Computed values

formula	space group	functional	result
Ti3Zn2Al2	Cmmm	DFT-r2SCAN	quadrupole coupling size (Al) 7.75 MHz; highest NQR line (Al) 2.30 MHz
C16H18ClNO	P-1	r²SCAN+rVV10	quadrupole coupling size (N) 3.41 MHz; highest NQR line (N) 2.79 MHz; field gradient Vzz (Cl) 34.6 ×10²¹ V/m²; field gradient's asymmetry (Cl) 0.17; quadrupole coupling size (Cl) 68.4 MHz; highest NQR line (Cl) 34.4 MHz
ZnAs2F8	C2/c	r²SCAN+rVV10	quadrupole coupling size (As) 183 MHz; highest NQR line (As) 91.4 MHz
C13H17N3OS	P-1	r²SCAN+rVV10	quadrupole coupling size (S) 39.0 MHz; highest NQR line (S) 21.5 MHz